First-principles data

Formula & Case & Theory & Remark & Result \\
\hline
a-Si3N4 with F and NH after structural rearrangement & one impact of a neutral 15 eV Ar atom, normal incidence, aimed 0.1 Å from the highest Si atom, on a line passing 0.69 Å from an F 0.6 Å above the top and 0.10 Å from an Si 0.8 Å below the top, slab at 0 K, depths below the host's highest atom, negative above it & r2SCAN molecular dynamics & one trajectory, not a mean; a learned potential made the glass & distance from the projectile to its nearest atom (at 1.3 fs) 3.23 Å; distance from the projectile to its nearest atom (at 8.8 fs) 2.61 Å; distance from the projectile to its nearest atom (at 16.3 fs) 2.04 Å; distance from the projectile to its nearest atom (at 23.8 fs) 1.74 Å; distance from the projectile to its nearest atom (at 25.3 fs) 1.75 Å; distance from the projectile to its nearest atom (at 38.8 fs) 2.50 Å \\
amorphous SiO2 with 1.4 free OH per nm² & one impact of a neutral 25 eV Cl atom, incident along the normal, on a line that passes 0.34 Å from O 0.6 Å below the top and 1.46 Å from Si 1.2 Å below the top, slab at 0 K, depths below the host's highest atom, negative above it & r2SCAN molecular dynamics & one trajectory, not a mean; a learned potential made the glass & distance from the projectile to its nearest atom (at 0.8 fs) 3.32 Å; distance from the projectile to its nearest atom (at 6.2 fs) 2.69 Å; distance from the projectile to its nearest atom (at 11.5 fs) 2.07 Å; distance from the projectile to its nearest atom (at 17.2 fs) 1.53 Å; distance from the projectile to its nearest atom (at 22 fs) 1.37 Å; distance from the projectile to its nearest atom (at 25 fs) 1.48 Å \\
pristine ruthenium (0001) surface & one impact of a neutral 25 eV Cl atom, incidence ⊥ surface, top-layer Ru 0.77 Å off the incident axis, another Ru 1.30 Å off it at depth 2.0 Å, slab T = 0 K, depth from the top host atom (+ below, − above) & r2SCAN molecular dynamics & one trajectory, not a mean & distance from the projectile to its nearest atom (at 0.7 fs) 3.40 Å; distance from the projectile to its nearest atom (at 5.9 fs) 2.79 Å; distance from the projectile to its nearest atom (at 11 fs) 2.18 Å; distance from the projectile to its nearest atom (at 16.3 fs) 1.63 Å; distance from the projectile to its nearest atom (at 20.2 fs) 1.47 Å; distance from the projectile to its nearest atom (at 24.1 fs) 1.67 Å \\
rearranged form of amorphous Al2O3 with F & one impact of a neutral 25 eV Ar atom, incident along the normal, aimed at a point 0.1 Å from the highest Al atom, on a line that passes 0.84 Å from F 1.3 Å above the top and 0.10 Å from Al at the top, slab at 0 K, depths below the host's highest atom, negative above it & r2SCAN molecular dynamics & one trajectory, not a mean; a learned potential made the glass & distance from the projectile to its nearest atom (at 1.2 fs) 3.23 Å; distance from the projectile to its nearest atom (at 7.1 fs) 2.61 Å; distance from the projectile to its nearest atom (at 13 fs) 2.03 Å; distance from the projectile to its nearest atom (at 20.4 fs) 1.65 Å; distance from the projectile to its nearest atom (at 29.5 fs) 1.95 Å; distance from the projectile to its nearest atom (at 41.2 fs) 1.88 Å \\
Br/Si(100)-(2×1) (two Br per dimer, one on each atom) & one impact of a neutral 25 eV Cl atom, normal incidence, aimed 0.1 Å from the highest Si atom, on a line passing 0.77 Å from an Br 2.1 Å above the top and 0.10 Å from an Si at the top, slab at 0 K, depths below the host's highest atom, negative above it & r2SCAN molecular dynamics & one trajectory, not a mean & distance from the projectile to its nearest atom (at 31.7 fs) 1.96 Å; distance from the projectile to its nearest atom (at 40.2 fs) 2.17 Å; distance from the projectile to its nearest atom (at 66.3 fs) 2.35 Å; distance from the projectile to its nearest atom (at 96 fs) 3.27 Å; distance from the projectile to its nearest atom (at 110.3 fs) 3.39 Å; distance from the projectile to its nearest atom (at 139.1 fs) 3.92 Å \\
initially bare TiN(100), after adding 8.4 Cl per nm² & one impact of a neutral 25 eV Ar atom, θ = 0° from the surface normal, impact parameter b = 1.36 Å (Cl, height 2.2 Å) and 1.01 Å (N, depth 0.3 Å), T_slab = 0 K, depth = 0 at the topmost host atom, negative above & r2SCAN molecular dynamics & one trajectory, not a mean & distance from the projectile to its nearest atom (at 192.8 fs) 4.01 Å \\